Calculated properties

At the TASK on r²SCAN geometries level, cubic SrTiO3 (Pm-3m) with Ta on 3.7% of the Ti sites (6.2×10²⁰ cm⁻³) (periodic array of neutral dopants, at the undoped r2SCAN lattice, no spin-orbit coupling) (remark: not checked against measurements; forms that distort the whole host were lower) shows a Fermi level above the conduction band edge (undoped host with as many electrons in rigid bands) of 0.102 eV and a density of states at the Fermi level (undoped host with as many electrons in rigid bands) of 1e+22 per eV per cm³.
According to LAK on r²SCAN geometries, Ta-doped β-Ga2O3 (C2/m, 8.33% of Ga sites substituted, 3.2×10²¹ cm⁻³) (r2SCAN cell dimensions of the dopant-free crystal, periodic neutral dopants on 6-coordinate sites with O ligands, local point group m, spin-orbit effects excluded) (remark: not checked against measurements; dopant states pin the Fermi level, so the carrier count is an estimate) has a Fermi level above the conduction band edge of 1.522 eV.
At the TASK on r²SCAN geometries level, Zn2SnO4 (P4122) with W on 12.5% of the Zn sites (3.1×10²¹ cm⁻³) (periodic array of neutral dopants, site beside 6 O, at the undoped r2SCAN lattice, site symmetry 2, no spin-orbit coupling) (remark: not checked against measurements) shows a Fermi level above the conduction band edge (undoped host with as many electrons in rigid bands) of 1.801 eV and a density of states at the Fermi level (undoped host with as many electrons in rigid bands) of 3.8e+21 per eV per cm³.
At the TASK on r²SCAN geometries level, BAs (F-43m) with a substitutional tellurium concentration of 1.1×10²¹ cm⁻³ (3.12% of the arsenic sublattice) (periodic dopants in the neutral charge state, lattice vectors of the r2SCAN-relaxed undoped host, spin-orbit effects omitted) (remark: not checked against measurements) shows a Fermi level above the conduction band edge (undoped host with as many electrons in jellium) of 0.313 eV.
At the LAK on r²SCAN geometries level, MgZnO2 (Pmc21) with 6.25% of the Mg sites occupied by Sb (1.3×10²¹ cm⁻³) (ordered alloy host, neutral dopants in a periodic supercell, lattice fixed at undoped r2SCAN values, Cs site, without spin-orbit coupling) (remark: not checked against measurements; another form is close in energy, and other methods may prefer it) shows a Fermi level above the conduction band edge (undoped host with as many electrons in jellium) of 1.086 eV.
According to LAK on r²SCAN geometries, MgZnO2 (Pmc2₁) with Hf replacing 3.12% of the Mg atoms, a dopant density of 6.6×10²⁰ cm⁻³ (ordered alloy, neutral dopants in a periodic supercell, undoped r2SCAN lattice parameters, without SOC) (remark: not checked against measurements) has a Fermi level above the conduction band edge (undoped host with as many electrons in rigid bands) of 1.084 eV and a density of states at the Fermi level (undoped host with as many electrons in rigid bands) of 2.3e+21 per eV per cm³.
At the LAK on r²SCAN geometries level, GaN:Cl (P6_3mc, N_Cl = 6.1×10²⁰ cm⁻³, substitutional on 1.39% of the N sublattice) (periodic dopants in the neutral charge state, lattice vectors of the r2SCAN-relaxed undoped host, spin-orbit effects omitted) (remark: not checked against measurements) shows a Fermi level above the conduction band edge of 1.298 eV.
At the LAK on r²SCAN geometries level, MgZnO2 (Pmc21) with 6.25% of the Mg sites occupied by Al (1.3×10²¹ cm⁻³) (ordered alloy, neutral dopants in a periodic supercell, undoped r2SCAN lattice parameters, without SOC) (remark: not checked against measurements) shows a Fermi level above the conduction band edge (undoped host with as many electrons in jellium) of 1.086 eV.
At the r2SCAN level, AlP (F-43m) with a substitutional silicon concentration of 1.5×10²¹ cm⁻³ (6.25% of the aluminum sublattice) (periodic dopants in the neutral charge state, lattice vectors of the r2SCAN-relaxed undoped host, spin-orbit effects omitted) (remark: not checked against measurements) shows a Fermi level above the conduction band edge (undoped host with as many electrons in jellium) of 0.521 eV.
According to LAK on r²SCAN geometries, ZnSe (F-43m) with a substitutional bromine concentration of 1.4×10²¹ cm⁻³ (6.25% of the selenium sublattice) (periodic dopants in the neutral charge state, lattice vectors of the r2SCAN-relaxed undoped host, spin-orbit effects omitted) (remark: not checked against measurements; the sampled k-points may miss some valleys) has a Fermi level above the conduction band edge of 1.227 eV.
According to TASK on r²SCAN geometries, AlP (F-43m) with Te on 6.25% of the P sites (1.5×10²¹ cm⁻³) (periodic array of neutral dopants, at the undoped r2SCAN lattice, no spin-orbit coupling) (remark: not checked against measurements) has a Fermi level above the conduction band edge (undoped host with as many electrons in rigid bands) of 0.550 eV and a density of states at the Fermi level (undoped host with as many electrons in rigid bands) of 5.1e+21 per eV per cm³.
At the r2SCAN level, rhombohedral InGaZnO4 (R3m) with Te substituting for 11.1% of the In (1.4×10²¹ dopants per cm³) (host crystal with unmixed Ga and Zn layers at its undoped r2SCAN lattice constants, regularly spaced neutral dopants on sites with mirror symmetry only, without spin-orbit effects) (remark: not checked against measurements; another form is close in energy, and other methods may prefer it) shows a Fermi level above the conduction band edge of 1.006 eV.